We ran r²SCAN on NaHClF in Ima2 and found that its density is 2.06 g/cm³, its E_compound − E_competing phases is 57 meV per atom and its cohesive energy (E_coh) is 3.22 eV per atom.

When NaLiGeS3 in Cm is calculated with r2SCAN+rVV10, the E_form is -1.0 eV per atom.